Calculated properties

Task: estimate the r²SCAN result for Nb2Te2Se in C2/m.
Answer: intraband plasma energy at the r2SCAN level 1.54 eV, r2SCAN resistivity of a square wire of width 8 nm at 300 K 159.7 μΩ cm, phonon-limited resistivity at 77 K from the Ziman formula (r2SCAN) 31.22 μΩ cm, r2SCAN Drude scattering time τ at 300 K 12.2 fs, r2SCAN phonon-limited TCR at 300 K 0.353 % per K and r2SCAN electrical resistivity anisotropy ratio (max/min) 6.05

Q: What does r²SCAN give for hafnium gallium nitride (Hf4GaN2) in Cmcm?
A: The intraband plasma energy at the r2SCAN level is 3.48 eV, the r2SCAN resistivity of a square wire of width 8 nm at 300 K is 27.2 μΩ cm, the phonon-limited resistivity at 77 K from the Ziman formula (r2SCAN) is 5.47 μΩ cm, the r2SCAN Drude scattering time τ at 300 K is 10.7 fs, the temperature coefficient of resistivity (TCR) due to electron-phonon scattering at 300 K is 0.393 % per K and the r2SCAN electrical resistivity anisotropy ratio (max/min) is 3.55.

Q: What does r²SCAN give for SrCd in Pm-3m?
A: The intraband plasma energy at the r2SCAN level is 5.19 eV, the r2SCAN resistivity of a square wire of width 8 nm at 300 K is 29.5 μΩ cm, the electron-phonon resistivity at 77 K in the Ziman approximation is 4.50 μΩ cm, the r2SCAN Drude scattering time τ at 300 K is 9.2 fs, the r2SCAN phonon-limited TCR at 300 K is 0.339 % per K and the r2SCAN electrical resistivity anisotropy ratio (max/min) is 1.00.